DFT results

Crystal; Space group; Case; Theory; Result
CoPd; R-3m; (11-20) surface, 4.0 Å film; GGA-PBE; "N(E) within ~0.2 eV of EF 1.662 states/eV per atom; spin polarization around the Fermi energy -77.22 %; largest atomic spin magnetic moment 2.050 μ_B"
tetragonal lanthanum dicarbide (001); I4/mmm, no. 139; thickness t = 16.3 Å; GGA-PBEsol; "average nearest-neighbor distance ⟨dNN⟩ 1.716 Å; slab thickness between the outermost nuclei 14.29 Å; minimum atomic pair distance r_min 1.288 Å"